When Br incorporated on the S sublattice in a sheet of tantalum disulfide (TaS2) (1 in 24) is calculated with PET-OMAD-S (machine-learned potential), the substitutional energy is 0.0 eV.
We ran AM05 on the (100) surface of CdHg2Zn2Te5 [C2] (10.0 Å film) and found that its electron affinity χ is 3.9 eV.
When the (100) surface of Pd7BiTe2 [I4/mmm] (6.5 Å film) is calculated with DFT (PBEsol), the surface energy σ is 0.8 J/m2.
When ordered Cd0.2Hg0.4Zn0.4Se [I-4m2] is calculated with DFT (PBEsol), the elastic constant C44 is 26.04 GPa, the Poisson's ratio from the Hill-averaged bulk and shear moduli is 0.351, the longitudinal sound velocity vl (polycrystalline) is 3.494 km/s, the aggregate shear-wave velocity VS is 1.672 km/s and the Debye temperature from elastic constants is 189.1 K.
We ran SevenNet-l3i5 (machine-learned potential) on Ag4Al7 [C2/m] and found that its formation energy from the elements is 0.0 eV atom⁻¹.
When a neutral Cu-on-Ni antisite (site 2 of 4) in RhNi4CuAl6 [Amm2] (24-atom cell, from the pure elements) is calculated with DFT (PBEsol), the energy of formation is 0.9 eV.
We ran DFT (LDA) on the (001) surface plane of VB3 [C2/m] (5.5 Å film) and found that its average DOS within approximately ±0.2 eV of the Fermi level is 0.167 states/eV per atom.
When Mg2NbIr [F-43m] is calculated with hybrid DFT (HSE06), the computed bandgap energy is 0.9 eV.
When Cs2Rh2NiS4 [Fmmm] is calculated with DFT (PBEsol), the bulk modulus is 24 GPa.
We ran SG4 on a neutral In vacancy (site 4 of 5) in In5PAsSb3 [Imm2] (30-atom cell, from the pure elements) (remark: doubtful: it includes the strain energy of another functional's geometry) and found that its energy of formation is 2.7 eV.
We ran hybrid DFT (HSE06) on the (111) surface plane of In3Sn [Pm-3m] (13.6 Å film) and found that its computed bandgap energy is 0.0 eV. When bulk In3Sn (I4/mmm) is measured, the band gap is 0 eV (a metal, no gap).
We ran DFT (PBEsol) on the (100) surface of Cd6SSe5 [Cmmm] (8.4 Å film) and found that its surface energy σ is 0.3 J/m2.